- Bi2S3 (R-3m, no. 166), biaxial ε∥ = -0.75%, (0001) plane: PET-MAD-S 1.6+D3(BJ) (machine-learned potential) lowest optical phonon at the zone centre (negative if imaginary) 41.45 cm⁻¹
- LaAlSi (I41md, no. 109): PET-OMat-S (machine-learned potential) lowest optical phonon at the zone centre (negative if imaginary) 103.7 cm⁻¹
- Si3C2Ge (Cmc21, no. 36): PET-MAD-S 1.6 (machine-learned potential) lowest optical phonon at the zone centre (negative if imaginary) 123.0 cm⁻¹
- Al2NP (R3m, no. 160), uniaxially strained by +1% along [11-20]: PBE+D3(BJ) lowest optical phonon at the zone centre (negative if imaginary) 148.9 cm⁻¹
- KClF4 (I4/mcm, no. 140): PET-MAD-S 1.6 (machine-learned potential) lowest optical phonon at the zone centre (negative if imaginary) 40.18 cm⁻¹
- PbSi4C4Sn (P3m1, no. 156): PET-MAD-S 1.6 (machine-learned potential) lowest optical phonon at the zone centre (negative if imaginary) 30.23 cm⁻¹
- TiSiO4 (P2, no. 3), uniaxially strained by +1.5% along [001]: DFT-PBEsol lowest optical phonon at the zone centre (negative if imaginary) 32.87 cm⁻¹
- TaWMo2 (P2/m, no. 10): PET-OMAD-S (machine-learned potential) lowest optical phonon at the zone centre (negative if imaginary) 135.1 cm⁻¹
- CoZrP2 (P4/nmm, no. 129): DFT-r2SCAN lowest optical phonon at the zone centre (negative if imaginary) 94.31 cm⁻¹
- AgIn (C2/m, no. 12): DFT-PBEsol lowest optical phonon at the zone centre (negative if imaginary) 66.14 cm⁻¹
- ZnGeN2 (R3m, no. 160): DFT-PBE lowest optical phonon at the zone centre (negative if imaginary) 121.9 cm⁻¹
- Zn2STe (P-4m2, no. 115): DFT-PBEsol lowest optical phonon at the zone centre (negative if imaginary) 67.25 cm⁻¹
- YNbO4 (P-4m2, no. 115): MACE-MPA-0+D3(BJ) (machine-learned potential) lowest optical phonon at the zone centre (negative if imaginary) -165.4 cm⁻¹
- WVS4, 2D form: DFT-PBEsol lowest optical phonon at the zone centre (negative if imaginary) 142.9 cm⁻¹
- WTi3O8 (Cm, no. 8): MACE-MPA-0 (machine-learned potential) lowest optical phonon at the zone centre (negative if imaginary) -39.10 cm⁻¹
- Ti2NbVO8 (Pmmm, no. 47): SevenNet-0 (machine-learned potential) lowest optical phonon at the zone centre (negative if imaginary) -160.6 cm⁻¹
- MgCdZn3Te5 (R3m): MACE-MPA-0+D3(BJ) (machine-learned potential) lowest optical phonon at the zone centre (negative if imaginary) 22.02 cm⁻¹
- InGaS2 (P-6m2, no. 187), fixed InGaSe2 cell: PBE+D3(BJ) lowest optical phonon at the zone centre (negative if imaginary) 13.71 cm⁻¹
- RhCuAl2 (P4/mmm, no. 123), biaxial ε∥ = -1%, (001) plane: PET-OMAD-S (machine-learned potential) lowest optical phonon at the zone centre (negative if imaginary) 133.3 cm⁻¹
- NaCaAsO4 (Pnma, no. 62), biaxial ε∥ = +3%, (001) plane: DFT-PBE lowest optical phonon at the zone centre (negative if imaginary) 73.17 cm⁻¹
- PbAl2ZrO6 (I-42m, no. 121): SevenNet-l3i5 (machine-learned potential) lowest optical phonon at the zone centre (negative if imaginary) -209.5 cm⁻¹
- NbPtSi (F-43m, no. 216): DFT-PBEsol lowest optical phonon at the zone centre (negative if imaginary) 214.2 cm⁻¹
- Ge3Si5 (Pmm2, no. 25): AM05 lowest optical phonon at the zone centre (negative if imaginary) 79.65 cm⁻¹
- Nb2CPb (P63/mmc, no. 194): PET-OMat-S (machine-learned potential) lowest optical phonon at the zone centre (negative if imaginary) 52.34 cm⁻¹
- Ga2AlN3 (Imm2, no. 44), uniaxially strained by +1% along [010]: DFT-r2SCAN lowest optical phonon at the zone centre (negative if imaginary) 181.8 cm⁻¹, mean electronic relative permittivity 5.023, long-wavelength refractive index (mean over directions) 2.241
- Al4N3P (Amm2): vdW-DF2 lowest optical phonon at the zone centre (negative if imaginary) 163.6 cm⁻¹
- V2NP (R-3m, no. 166): PET-OMat-S (machine-learned potential) lowest optical phonon at the zone centre (negative if imaginary) 204.6 cm⁻¹
- MoAl3 (I4/mmm): DFT-PBEsol lowest optical phonon at the zone centre (negative if imaginary) 198.2 cm⁻¹
- InGaPAs (P3m1, no. 156), at 2 GPa: GFN1-xTB (tight binding) lowest optical phonon at the zone centre (negative if imaginary) 32.11 cm⁻¹
- CaCu2Si2 (I4/mmm), at 6 GPa: DFT (LDA) lowest optical phonon at the zone centre (negative if imaginary) 117.5 cm⁻¹
- wurtzite AlN (P63mc, no. 186): revPBE lowest optical phonon at the zone centre (negative if imaginary) 236.2 cm⁻¹
- wurtzite GaAs, uniaxially strained by -2.25% along [11-20]: DFT-r2SCAN lowest optical phonon at the zone centre (negative if imaginary) 59.15 cm⁻¹